crystal & system & method & remark & harmonic wavenumber (intensity-weighted mean) [cm-1] \\
\hline
Q³ α-cristobalite SiO$_{2}$(101) surface (4.9 SiOH nm⁻²) & band of the bend of OH bonded to Si (mixed with the Si-O stretch of OH bonded to Si; 2 modes per cell) at the reacting site before the step O-SiMe3* + MgCp2 → O-Mg(C5H5)* + Si(C5H5)Me3 (earlier: SiMe3(NMe2) binds at O-H and loses NMe2 as HNMe2), cell area 1.6 nm² & DFT-PBEsol & such values missed their lab check in r2SCAN+rVV10 & 885 \\